amorphous SiBCN with 8% H (modelled as Si28B24N54C8H10), reaction Si-C + HBr → Si-Br + H-C of one molecule with one Si-C bond, at one 1.96 Å bond picked as typical, with the attacked Si bonded to 3 N and 1 C, and the leaving C to 1 B and 3 Si at angles of 80°, 108° and 134° to the bond / PBE0-D3(BJ) on r2SCAN+rVV10 geometries (remark: the same calculation in r2SCAN+rVV10 missed its lab check on reaction energies; the glass is a bond-switching model; other bonds change too; this glass's gap and easiest reactions may be those of defects; the molecule splits at another bond first) / reaction energy ΔE referenced to the isolated molecule and the bare glass, negative if favorable: -1.98 eV
gas-phase dissociative electron attachment e⁻ + nBuOH → nPr⁻ + CH2OH, parent molecule: 1-butanol / r2SCAN-D4//ωB97X-D3(BJ) (remark: not checked against measurements) / thermochemical threshold at 0 K: 3.46 eV
Ga-Zn-O in the amorphous phase (Ga:Zn at. ratio 1:2), Ga atom (bonded to 4 O; 3.58 Å from the defect) at interstitial H (charge +1; as a hydroxyl; nearest metals Ga at 2.4 Å, Zn at 2.5 Å, Zn at 2.6 Å, Ga at 2.8 Å and Zn at 3.1 Å) / r2SCAN meta-GGA (remark: such values missed their lab check; a learned potential made the glass) / ⁷¹Ga quadrupolar coupling constant C_Q: -10.7 MHz / EFG tensor asymmetry: 0.22
amorphous phase of In-Ga-Zn-O with 5:1:3 cation stoichiometry, In atom (with a share of the trapped electrons; neighbours O at 2.06, 2.17, 2.30 and 2.39 Å; nearest metal In at 2.92 Å; 1.68 Å from the defect) at an O vacancy (charge 0; the missing O was bonded to 3 In and 1 Zn; nearest metals In at 1.7 Å, In at 1.8 Å, In at 2.7 Å, Zn at 2.7 Å and In at 3.6 Å) / r2SCAN meta-GGA (remark: a learned potential made the glass) / defect-induced increase in the s-electron population of the atom's sphere: 0.09
InGaZnO4 (No. 10), silicon at the gallium position adjacent to an oxygen interstitial, Ga and Zn ordered in rows, charge +1, C1 but nearly Cs symmetry, local vibrational mode: the highest of 4, mainly a stretch of O-O / r2SCAN meta-GGA (remark: its lab check passed, but had no case like this) / wave number within the harmonic approximation: 1008 cm^-1 / harmonic vibrational frequency with ¹⁸O substituted for ¹⁶O at the defect O atom: 982 cm^-1 / localized-mode frequency in the harmonic approximation with an O at 1.44 Å from the defect's O labeled as ¹⁸O rather than ¹⁶O: 979 cm^-1
acetic acid on the clean InP(110) surface, undissociated, 0.68 molecules/nm² / rev-vdW-DF2//r2SCAN+rVV10 (remark: the same calculation in r2SCAN+rVV10 missed its lab check) / adsorption energy, defined as E(adsorbate/surface) − E(surface) − E(free adsorbate): -0.94 eV
rutile-phase TiO2 containing 1 Mg and 1 W in place of Ti atoms per 8 formula units, lowest-energy configuration found, relaxed to zero stress, space group P1, parent rutile axes with a ≤ b / PBEsol on r2SCAN+rVV10 geometries (remark: not checked against measurements) / a-axis Born effective charge averaged over the Mg atoms: 2.21 e / average Born effective charge of Mg along the b axis: 2.17 e / average dynamical effective charge of magnesium in the c direction: 2.74 e / a-axis Born effective charge averaged over the O atoms: -2.88 e / average Born effective charge of O along the b axis: -2.88 e / average dynamical effective charge of oxygen in the c direction: -3.18 e
O vacancy in the vicinity of the a-Al2O3/a-HfO2 interface, at a depth of 0.5 Å in amorphous Al2O3 from interface 2, with 2 Al and 1 Hf nearest neighbors / HSE06 hybrid DFT (remark: one site in one model; this method missed its lab check) / isotropic 177Hf hyperfine parameter at the most spin-polarized atom in charge state -1: -10.0 MHz
Si3N4 on the polar faces of GaN, Si atom (bonded to 5 N at 1.81 to 1.92 Å; 3.1 Å into the amorphous Si3N4 from the interface at the N face (000-1) of GaN) in a stack / r2SCAN ΔSCF on HSE06 geometries (remark: atoms' shifts narrowly missed their lab check; one small model of the interface; the frozen core made Si's shifts 12% too large in test molecules) / Si 2p CLS vs. mean BE inside a-Si3N4: 0.21 eV
TiN (No. 225), randomly distributed Ti vacancies, Ti-site fraction 6%, overall site fraction 2.9/100 / LDA on PBEsol geometries / density of states at the Fermi level: 0.37 states/(eV atom)
perovskite SrHfO3 with 1 Ca substituting for Hf and 1 O vacancy per 8 formula units, most stable configuration found, fully relaxed cell, P1 symmetry / r2SCAN+rVV10 (remark: not checked against measurements) / proportion of the valence band edge derived from oxygen states: 0.92 / proportion of the valence band edge derived from hafnium states: 0.05 / Hf weight at the conduction band minimum (CBM): 0.31 / O weight at the conduction band minimum (CBM): 0.28 / Sr weight at the conduction band minimum (CBM): 0.26 / Ca weight at the conduction band minimum (CBM): 0.15
H2_ads → 2 H_ads on Mo(110) (preadsorbed Cp, 1.7 nm⁻²), periodic surface cell of 1.75 square nanometres / rev-vdW-DF2 (remark: not checked against measurements) / ΔrE for separately adsorbed species: -0.99 eV
free-standing (11-20)-cut membrane of corundum-structured Ga2O3 (R-3c) comprising 6 cationic layers, indices for (a, b, c) = (5.0, 5.0, 13.4) Å, 4 H2O(ads) per 39 Å² on each side / r2SCAN+rVV10 (remark: not checked against measurements; some molecules are loosely bound and turn easily; sensitive to the arrangement of H) / mean length of the bonds from μ_3-OH to cations on the higher-vacuum-level face: 2.05 angstrom / ⟨q_Bader⟩ for OH coordinated by 3 cations on the higher-E_vac surface: -0.67 e / mean Bader charge of H2O bound to no cations (at the face with the higher vacuum level): 0.01 e
gaseous InMe2(CH2SiMe3)⁻, doublet, anion of: dimethyl(trimethylsilylmethyl)indium / ωB97X-D3(BJ) / shortest center-to-ligand In-C distance: 2.227 angstrom / largest In–C separation between centre and ligand: 2.247 angstrom / smallest C–In–C bond angle: 107 deg / widest C–In–C angle: 112 deg
slab model of the orthorhombic Pca21 ZrO2 (001) surface (free-standing, 6 cation layers), polar axis [001], clean surfaces, cell relaxed in plane, unrelaxed areas, surfaces named by the polarization before relaxation / r2SCAN on r2SCAN+rVV10 geometries (remark: not checked against measurements; the film left that phase as it relaxed, and what it became depends on the search) / slab energy in excess of the bulk crystal divided by the total area of both surfaces: 0.943 J m⁻² / energy difference E − Em (m: bulk monoclinic P21/c phase): 311.8 meV per cation / vacuum level offset ΔE_vac (positive polar face minus negative polar face): 0.01 eV
HBr at the clean hexagonal La2O3(0001) surface, undissociated, 0.83 molecules/nm² / rev-vdW-DF2//r2SCAN+rVV10 (remark: not checked against measurements; at best metastable, as a reacted form is lower in r2SCAN+rVV10) / adsorption energy, defined as E(adsorbate/surface) − E(surface) − E(free adsorbate): -0.27 eV
P occupying Si sites at the (211) twin boundary of C11b WSi2, substituted for Si where the boundary is most open, one solute atom per 0.85 nm² of grain boundary / r2SCAN meta-GGA (remark: not checked against measurements) / energy of the segregated solute minus that of the solute on a substitutional site in bulk WSi2: -0.16 eV
bare Ru(0001) surface, reaction Hf(NMe2)4 → C8H23HfN4* + H* (by C-H scission; Hf(NMe2)4 = tetrakis(dimethylamido)hafnium) at a full inhibitor layer of pyridine (bound by pyridine → pyridine*; 2.5 per nm²), less one molecule per cell,, 1.57 nm² periodic slab model / r2SCAN+rVV10 (remark: other bonds change too; the inhibitors move aside, over an unknown barrier) / partial charge of the reacting Ru atom at the transition state from Bader analysis: 0.07 e / partial charge of the reacting C atom at the transition state from Bader analysis: 0.15 e / partial charge of the reacting H atom at the transition state from Bader analysis: -0.02 e
the gas-phase dissociative ionization e⁻ + SnF4(NMe3) → SnF3(NMe3)⁺ + F + 2 e⁻ / ωB97M-V//ωB97X-D3(BJ) (remark: not checked against measurements) / thermochemical threshold at 0 K: 12.00 eV
ZrCuGa (No. 194), structure optimized with r2SCAN / LAK + Boltzmann transport with a constant mean free path (remark: the same calculation in r2SCAN missed its lab check; the lattice has imaginary phonons at 295 K in one or more functionals) / ordinary Hall coefficient for B ∥ a and ωcτ ≪ 1 at 295 K (RH < 0 for electrons): 0.824 ×10⁻¹⁰ m³/C / ordinary weak-field Hall coefficient at 295 K with the field along the c axis (negative for electron-like carriers): 4.64 ×10⁻¹⁰ m³/C / orientationally averaged weak-field ordinary Hall coefficient at 295 K: 2.10 ×10⁻¹⁰ m³/C
[WO2(C2O4)(OH)(H2O)]⁻ anion in water, distorted octahedral, singlet, ligand bound by 2 carboxyl O; ligand, in any protonation state: oxalate / ωB97M-V/SMD//B3LYP-D4 with no outer waters / lowest W–O(carboxyl) Wiberg bond index: 0.35 / largest Wiberg index of the W–O bonds to carboxyl donor atoms: 0.48 / lowest tungsten–oxido Wiberg bond order: 1.65 / maximum tungsten–oxo bond order (Wiberg): 1.69 / W-OH bond order (Wiberg): 0.82 / WBI for the W–O_water bond: 0.18
ligand-exchange equilibrium [Sb(OH)6]⁻ + H2O2 ⇌ [Sb(HO2)(OH)5]⁻ + H2O in water, ligand, in any protonation state: peroxide / r2SCAN-D4/SMD//B3LYP-D4 with no outer waters (remark: not checked against measurements, and ωB97M-V/SMD's mean absolute error on binding constants is 8.1 log units) / log_10 K (25 °C): 0.5
the gas-phase ligand exchange RuF5 + SiH2Cl2 → RuHF4 + SiHCl2F / ωB97M-V//ωB97X-D3(BJ) (remark: not checked against measurements) / ΔH‡(298 K) from separated reactants on the quartet surface: -50.7 kJ mol⁻¹
layered hexagonal Al0.75Sc0.25N doped with 16.7 cat% La, held flat, zero pressure, one Al28Sc12La8N48 SQS / DFT (PBEsol) (remark: not checked against measurements) / relative energy with respect to the wurtzite phase: 139.5 meV per formula unit
SrCu2Sn2 (No. 12), structure optimized with r2SCAN, axes chosen so that a > c > b / r2SCAN meta-GGA / average Fermi velocity: 7.81 ×10⁵ m/s
single gas-phase pair of neutral S and Ar atoms, zero of energy at infinitely separated atoms, lowest electronic state obtained / scalar-relativistic Hartree-Fock (remark: not checked against measurements) / interaction energy at a separation of 1 Å: 86.05 eV / interaction energy at a separation of 1.1 Å: 55.41 eV / interaction energy at a separation of 1.2 Å: 35.81 eV / interaction energy at a separation of 1.3 Å: 23.39 eV / interaction energy at a separation of 1.4 Å: 15.54 eV / interaction energy at a separation of 1.5 Å: 10.59 eV
germanium dangling bond back-bonded to three germanium atoms near the interface of HfO2 with Ge(001), 0.7 Å into the Ge from interface 2, the lower (001) face of Ge against HfO2, total charge 0, reaction: Ge• + H2 → Ge-H + H / HSE06 hybrid DFT (remark: one path at one site in one model; the released atom ends up bonded, not free; an end point may not be fully relaxed; may include a change elsewhere in the stack; more than one step, with one saddle converged; the path dips below its start; not checked against measurements) / ΔE‡ (forward): 0.80 eV
regular Si-Ge bond near the interface of SiO2 on Ge(001), 0.2 Å into the amorphous SiO2 from interface 2, total charge 0, reaction: Si-Ge + H2 → Si-H + H-Ge / r2SCAN+rVV10 (remark: one path at one site in one model; not checked against measurements) / energy of the transition state relative to the final state: 1.25 eV
O vacancy near an interface of the HfO2/SiO2/Si(110) stack, 4.8 Å deep in amorphous HfO2 from its first interface with SiO2, interface 2, site bonded to 3 Hf / HISS (remark: one site in one model; shallow levels aren't counted; a lower structure may be missing) / equilibrium trap charge state with EF at Ev of Si: 2 e / stable charge q with the Fermi energy at the bottom of the Si conduction band: 1 e
ionizing collision of an electron with a free SnH2F2 molecule producing SnH2F + F⁺ + 2e / ωB97M-V//ωB97X-D3(BJ) (remark: not checked against measurements) / thermochemical threshold at 0 K: 22.46 eV
GaAs, sodium at the gallium position, charge state -2, free-carrier scattering neglected, defect concentration 1 × 10²⁰ cm⁻³ / r2SCAN + T-matrix and Boltzmann transport (remark: this method missed its lab check on dopants that give free carriers; the defect's scattering is probably a little low) / lattice thermal conductivity κL at room temperature including only the force-constant perturbation of the defect: 19.1 W/m·K
In-Zn-O in the amorphous phase (In:Zn at. ratio 5:1), O atom (of those within 4 Å) whose 1s level changes most at an O vacancy (charge +2) / LAK ΔSCF on r2SCAN geometries (remark: not checked against measurements; a learned potential made the glass; some sites aren't minima in HSE06; some sites include a lasting rearrangement of the glass) / 1σ spread of the O 1s core-level binding-energy shift over 8 sites: 0.31 eV